Compound, Symmetry, Functional, dNN(Ni–Rh) [angstrom], dNN(Ru–Rh) [angstrom]
Ni2RuRh3, Fddd, r2SCAN meta-GGA, 2.59, 2.62